Simulation summary

Task: estimate the DFT-r2SCAN result for the (10-10) surface of Ba3Ga2Al3 in P63/mmc (ending in 2 Ba over 2 Al and, on the other side, ending in 2 Al over Ba2Ga2Al).
Answer: avg. surface energy γ$_s$ 0.67 J m-2 and average of the principal surface stresses (mean of both faces, tension positive) 0.5 N/m

Q: What does DFT-r2SCAN give for CsCl-type TiRu(111) (top layer Ru, then Ti and, on the other side, top layer Ti, then Ru)?
A: The avg. surface energy γ$_s$ is 3.12 J m-2 and the average of the principal surface stresses (mean of both faces, tension positive) is 2.2 N/m.

Q: What does DFT-r2SCAN give for B4 Rh8 Zn5(130) in Cmmm, #65 (top layer Zn, then Rh and, on the other side, top layer Zn, then B)?
A: The avg. surface energy γ$_s$ is 1.88 J m-2 and the average of the principal surface stresses (mean of both faces, tension positive) is 1.5 N/m.

Q: What does DFT-r2SCAN give for a Mo3Cr2MnB4(010) slab in Amm2, No. 38 (Mo-terminated, with 2 Cr beneath and, on the other side, B-terminated, with MoMnB2 beneath)?
A: The avg. surface energy γ$_s$ is 3.37 J m-2 and the average of the principal surface stresses (mean of both faces, tension positive) is 2.7 N/m.

Q: What does r2SCAN+rVV10 give for the (101) surface of CoPtTe4 in P2/m (ending in Te over Pt and, on the other side, ending in Te over Co)?
A: The avg. surface energy γ$_s$ is 0.65 J m-2 and the average of the principal surface stresses (mean of both faces, tension positive) is 0.8 N/m.

Q: What does r2SCAN+rVV10 give for the (10-11) surface of Pr3TiSb5 in P63/mcm (ending in Sb over Pr and, on the other side, ending in PrSb over Sb)?
A: The avg. surface energy γ$_s$ is 1.01 J m-2 and the average of the principal surface stresses (mean of both faces, tension positive) is 0.7 N/m.

Task: estimate the DFT-r2SCAN result for Ag1 In1 S5 Zn3(021) in P1, #1 (top layer Ag1 In1 S5 Zn3, then S and, on the other side, top layer AgZn3InS4, then S).
Answer: avg. surface energy γ$_s$ 0.46 J m-2, height of occupied surface states above the valence-band maximum (VBM) 0.25 eV and average of the principal surface stresses (mean of both faces, tension positive) 0.1 N/m

Task: estimate the DFT-r2SCAN result for the (01-12) surface of MnFe3Si4 in R3 (ending in half a plane of Si over Si and FeSi and, on the other side, ending in half a plane of Si over FeSi).
Answer: avg. surface energy γ$_s$ 1.99 J m-2 and average of the principal surface stresses (mean of both faces, tension positive) 1.1 N/m

Q: What does DFT-r2SCAN give for Al2 Tb3(001) in P4$_2$/mnm, #136 (top layer Al, then Tb and, on the other side, top layer 2 Tb, then Al)?
A: The avg. surface energy γ$_s$ is 1.18 J m-2 and the average of the principal surface stresses (mean of both faces, tension positive) is 1.0 N/m.

Task: estimate the DFT-r2SCAN result for C1 Sc4(10$\bar{1}$2) in P$\bar{3}$m1, #164 (top layer Sc, then C and Sc and, on the other side, top layer Sc, then Sc, Sc and Sc).
Answer: avg. surface energy γ$_s$ 1.66 J m-2 and average of the principal surface stresses (mean of both faces, tension positive) 0.9 N/m

Q: What does DFT-r2SCAN give for the (110) surface of FeIr4 in I4/m (ending in Fe over Ir and, on the other side, ending in Ir over Ir and Ir)?
A: The avg. surface energy γ$_s$ is 3.01 J m-2 and the average of the principal surface stresses (mean of both faces, tension positive) is 2.0 N/m.

Q: What does DFT-r2SCAN give for P1 Sb1 Zr2(0001) in P6$_3$/mmc, #194 (top layer Zr, then P and, on the other side, top layer Sb, then Zr)?
A: The avg. surface energy γ$_s$ is 2.06 J m-2 and the average of the principal surface stresses (mean of both faces, tension positive) is 3.4 N/m.

Task: estimate the DFT-r2SCAN result for S8 Sn1 Ti4(01$\bar{1}$2) in R$\bar{3}$m, #166 (top layer 2 S, then 2 Ti and, on the other side, top layer 2 S, then Ti$_2$Sn).
Answer: avg. surface energy γ$_s$ 0.35 J m-2 and average of the principal surface stresses (mean of both faces, tension positive) 0.4 N/m

Q: What does DFT-r2SCAN give for Ga10 La2 Pd1(001) in I4/mmm, #139 (top layer a half-occupied layer of La, then Ga)?
A: The avg. surface energy γ$_s$ is 1.13 J m-2 and the average of the principal surface stresses (mean of both faces, tension positive) is 1.8 N/m.

Q: What does DFT-r2SCAN give for Mo1 W1 Zr1(101) in Imma, #74 (top layer W$_2$Mo, then Zr and, on the other side, top layer Zr, then Mo)?
A: The avg. surface energy γ$_s$ is 3.05 J m-2 and the average of the principal surface stresses (mean of both faces, tension positive) is 2.3 N/m.

Task: estimate the r2SCAN+rVV10 result for the (101) surface of Ca11InSb9 in Iba2 (ending in Sb over CaSb and, on the other side, ending in Ca over Ca and Sb).
Answer: avg. surface energy γ$_s$ 0.83 J m-2 and average of the principal surface stresses (mean of both faces, tension positive) 0.6 N/m